W(110) (clean surface), reaction SiH3(NiPr2) → SiH2(NiPr2)* + H* (SiH3(NiPr2) = (diisopropylamino)silane) at a full inhibitor layer of (dimethylamino)trimethylsilane (bound by SiMe3(NMe2) → SiC5H14N* + ½ H2; 2.0 per nm²), at a gas pressure of 10 Pa, in a 1.48 nm² simulation cell by transition-state theory on optB88-vdW//r2SCAN+rVV10 (remark: not checked against measurements; an unconfirmed saddle; other bonds change too; the inhibitors move aside, over an unknown barrier; with estimated vibrations) → log kb (base 10, backward reaction, s⁻¹) at 250 °C 4.8